Calculated properties

* freestanding 1L h-BN, one impact of a neutral 5 eV Cl atom, incident along the normal, on a line that passes 0.71 Å from B at the top and 0.73 Å from N at the top, slab at 0 K, depths below the host's highest atom, negative above it: r2SCAN molecular dynamics (remark: one trajectory, not a mean) change in potential energy ΔU at t = 165.9 fs 2.59 eV, change in potential energy ΔU at t = 207.8 fs 1.99 eV
* NiSi (No. 62), Pt-C complex (substitutional Pt and off-center substitutional C on two Ni sites), MnP type structure, 96-site supercell: DFT-r2SCAN (remark: not checked against measurements; may include binding to the vacancy beside C; the interaction reaches far, so further shells and periodic images may matter; only an order of magnitude, with no vibrational entropy) equilibrium log₁₀[c_pair/(c_1 c_2)] in dilute solution at 100 °C (c_1 and c_2 for unpaired atoms, all concentrations per host atom) 4.4, equilibrium log₁₀[c_pair/(c_1 c_2)] in dilute solution at 400 °C (c_1 and c_2 for unpaired atoms, all concentrations per host atom) 2.6